DFT results

## NiBr2 (P-3m1)
rev-vdW-DF2 results
bulk modulus: 27 GPa
experiment: NiBr2 (R-3m): bulk modulus 26.8 GPa